{"compound": "PdTeI2", "space_group": "P21/m", "method": "LDA", "remark": "doubtful: this method may have relaxed the cell to another structure than the given one", "N(E) within ~0.2 eV of EF [states/eV per atom]": 0.146}
{"compound": "Cd₂GaFe₃", "space_group": "P4/mmm", "system": "using the Fe₃GaAl₂ cell parameters", "method": "LDA", "remark": "doubtful", "N(E) within ~0.2 eV of EF [states/eV per atom]": 0.872, "spin polarisation near the Fermi level [%]": -62.81, "magnetocrystalline anisotropy energy (positive for an easy axis) [meV per atom]": 0.034, "Ku [MJ/m³]": 0.489}
{"compound": "Ta5W4Ru", "space_group": "P4/mmm", "method": "HISS", "N(E) within ~0.2 eV of EF [states/eV per atom]": 0.446}
{"compound": "Zr3NO", "space_group": "R-3", "method": "AM05", "N(E) within ~0.2 eV of EF [states/eV per atom]": 0.495}
{"compound": "beta-dimolybdenum nitride", "system": "+1.6% [110] uniaxial strain", "method": "PBEsol", "N(E) within ~0.2 eV of EF [states/eV per atom]": 0.683, "strain energy [meV per atom]": 3.646, "σ_uniaxial (tensile > 0) [GPa]": 6.287}
{"compound": "V3Te4", "space_group": "C2/m", "method": "vdW-DF2", "N(E) within ~0.2 eV of EF [states/eV per atom]": 0.679, "spin polarisation near the Fermi level [%]": 29.40, "highest spin moment of any atom [μ_B]": 2.164}
{"compound": "Ru₂BaAsP", "space_group": "I4mm", "method": "HSE12s", "N(E) within ~0.2 eV of EF [states/eV per atom]": 0.256, "Voigt–Reuss–Hill shear modulus [GPa]": 52.59, "isotropic Young's modulus in the Voigt–Reuss–Hill (VRH) scheme [GPa]": 132.8, "C11 [GPa]": 209.8, "C12 [GPa]": 77.33, "C13 [GPa]": 55.57}
{"compound": "WLaSr₂O₆", "space_group": "C2/m", "system": "(001)-plane biaxial strain: +1%, cell clamped out of plane", "method": "PBEsol", "N(E) within ~0.2 eV of EF [states/eV per atom]": 0.429, "strain energy [meV per atom]": 2.197, "average in-plane normal stress (+ tensile, − compressive) [GPa]": 2.642}
{"compound": "CuPt₄Ti", "space_group": "F4̄3m", "system": "using the TiCo₄Cu cell parameters", "method": "PBEsol", "N(E) within ~0.2 eV of EF [states/eV per atom]": 0.527, "Voigt–Reuss–Hill shear modulus [GPa]": 263.4, "isotropic Young's modulus in the Voigt–Reuss–Hill (VRH) scheme [GPa]": 719.1, "C11 [GPa]": 1134, "C12 [GPa]": 764.0, "C44 [GPa]": 333.6}
{"compound": "CrTi₃HfC₅", "space_group": "R3m", "method": "r²SCAN", "N(E) within ~0.2 eV of EF [states/eV per atom]": 0.306}
{"compound": "Cu₂Ti", "space_group": "Cmcm", "system": "+1.5% [001] uniaxial strain", "method": "HSE06", "N(E) within ~0.2 eV of EF [states/eV per atom]": 0.188, "strain energy [meV per atom]": 1.916, "σ_uniaxial (tensile > 0) [GPa]": 3.118}
{"compound": "AlCo₆Ni", "space_group": "P4/mmm", "method": "LDA", "N(E) within ~0.2 eV of EF [states/eV per atom]": 1.503, "spin polarisation near the Fermi level [%]": -66.44, "highest spin moment of any atom [μ_B]": 1.558}